PET-MAD-S 1.6 (machine-learned potential) predicts that SnGe₁₀C₃ (Imm2, #44) has a frequency of the lowest Γ-point optical mode (negative values denote imaginary frequencies) of -625.5 cm-1. DFT-r2SCAN predicts that Au3Ni4 (C2/m) (no spin) has an atomic volume of 13.5 Å3/atom. DFT-PBEsol predicts that NiCa₂O₃F (P4/nmm, #129) has a magnetization M of 0.14 μB per atom. GAM predicts that TaWRh4Ni2 (P1) (remark: doubtful: it includes the strain energy of another functional's geometry) has a formation energy from the elements of -0.27 eV per atom. PET-OMat-S (machine-learned potential) gives ZrMnGaC (P-6m2) a Hill-averaged shear modulus GH of 77.59 GPa, a Hill-averaged Young's modulus of 195.2 GPa, a C11 of 232.4 GPa, a C12 of 90.03 GPa, a C13 of 88.08 GPa and a C33 of 214.2 GPa. DFT (LDA) predicts that NaCuSe (P63/mmc) has a formation energy from the elements of -0.61 eV per atom. r2SCAN+rVV10 predicts that GeGa₂Te₄ (R-3m, #166) has a formation energy from the elements of -0.17 eV per atom. rev-vdW-DF2 predicts that Mo₃NbSe₃Te₅ (P3m1, #156) has a formation energy from the elements of -0.42 eV per atom.